First-principles data

HSE06 on r2SCAN+rVV10 geometries run on free-standing (011) slab of monoclinic (P21/c) Hf0.5Zr0.5O2 with 8 cation layers, Hf/Zr/Hf/Zr plane sequence, 3 substitutional NH on O sites per side per 38 Å² cell (remark: not checked against measurements; sensitive to the arrangement of H) finished: magnitude of the difference between its faces' vacuum levels = 0.03 eV, change in ionisation energy from the bare film (from the bulk band edge, mean of both faces) = -0.75 eV
r2SCAN on r2SCAN+rVV10 geometries run on isolated slab with 6 metal-atom layers built from bulk ferroelectric Pca21 HfO2 in the (010) orientation, polar axis along c, 2 HF adsorbed on each surface per 26 Å² cell (remark: not checked against measurements; sensitive to the arrangement of H) finished: magnitude of the difference between its faces' vacuum levels = 0.00 eV
PBEsol on r2SCAN+rVV10 geometries run on free-standing (110) slab of monoclinic (P21/c) ZrO2 with 8 cation layers, with 1 adsorbed H2O per face in a 39 Å² surface unit cell (remark: not checked against measurements; sensitive to the arrangement of H) finished: magnitude of the difference between its faces' vacuum levels = 0.00 eV